DFT results

We ran B3LYP-D4/C-PCM on the second transition state in the aqueous cleavage of the In-O bond of In(OH)2(H2O)-OZn(OH)(H2O)2 (a cluster model of an oxide of In, Ga, Zn or Sn, such as IGZO or ITO) by HCl (3 further explicit waters, etchant at 1 mol/L, its parts already together, a path on which the metal first binds the new group; at this point: H transfer) and found that its In-O distance (bond to the leaving group) is 2.306 Å and its magnitude of the imaginary frequency is 397 cm-1.
When the third transition state in the aqueous cleavage of the In-O bond of InF2(H2O)-OIn(OH)2(H2O) (a cluster model of In2O3) by HF2⁻ (3 further explicit waters, etchant at 1 mol/L, a path on which the metal first binds the new group; at this point: In-O breaks) is calculated with B3LYP-D4/C-PCM, the In-O distance (bond to the leaving group) is 3.129 Å and the magnitude of the imaginary frequency is 103 cm-1.